| Formula | Space group | Case | Functional | Remark | Result |
|---|---|---|---|---|---|
| VTiTaO6 | P42nm | - | HSE | doubtful | calculated max. energy gap near EF 2.504 eV |
| TlMgF₃ fluoroperovskite | - | Pb replacing Tl, 1 in every 8 substituted | HSE | - | calculated max. energy gap near EF 4.844 eV; calculated HOMO-LUMO energy gap ΔEHL 0.000 eV |